Computed values

We ran HSE06 on fluorine on the oxygen site complexed with titanium on the hafnium site (F(O)–Ti(Hf)) in monoclinic hafnium dioxide (P21/c, monoclinic) (3-fold Hf-coordinated O site, mean distance 2.08 Å, total magnetic moment 0 μB for q = +1 and 1 μB for q = 0, metastable configuration for q = 0) (remark: such values missed their lab check) and found that its emission linewidth at 0 K for electron capture by the +1 charge state is 0.59 eV. When an α-In2Se3-type monolayer of Al2Se2Te (Se-Al-Se-Al-Te from the bottom) (relaxed from a polar start, fourfold metal below and sixfold above) is calculated with PBEsol (remark: not checked against measurements), the energy of the valence band top measured from the vacuum level above is -5.106 eV and the CBM vs. vacuum (top surface) is -4.880 eV. We ran r2SCAN on monoclinic ZrO2, space group P21/c, doped with thulium (6.25% of cation sites) and containing 1.56% compensating oxygen vacancies (fully relaxed Zr30Tm2O63 supercell, one special quasi-random structure) and found that its εr^S (static, mean) is 19.8, its ε_min^S (static, smallest principal value) is 16.5, its intermediate principal low-frequency dielectric constant at constant strain, ionic plus electronic is 20.7 and its largest eigenvalue of the static dielectric tensor at fixed strain is 22.1. We ran rev-vdW-DF2 on the band of the antisymmetric Si-O stretch of OH bonded to Si (mixed with the bend of OH bonded to Si; one mode per cell) at the reacting site before the step O-H* + HfCl4 → O-HfCl3* + HCl on a-SiO2 surface at a coverage of 4.1 OH/nm² (A_cell = 1.5 nm²) (remark: such values missed their lab check in r2SCAN+rVV10; one small patch, and a learned potential made the glass) and found that its harmonic wavenumber is 1019 cm⁻¹.